First-principles data

monoclinic BeCaSi2SrZn [P2_1/m], nonmagnetic calculation by r²SCAN → mass density 3.35 g/cm3, cohesive energy 3.52 eV atom⁻¹, DOS at EF 0.189 per eV per atom